Computed values

crystal, system, method, remark, quadrupole coupling C_Q of ⁶⁷Zn [MHz]
low-density amorphous InGaZnO4 (4.75 g/cm³), "Zn atom (bonded to 3 O and 1 H; to 4 O without the defect; 1.88 Å from the defect) at an O vacancy holding one H (charge +1; as H on metal; the missing O was bonded to 1 Ga and 3 Zn; nearest metals Ga at 1.7 Å, Zn at 2.0 Å, Zn at 2.3 Å, Zn at 2.6 Å and Ga at 3.8 Å)", HSE06 on r2SCAN geometries, such values missed their lab check; a learned potential made the glass, 27.7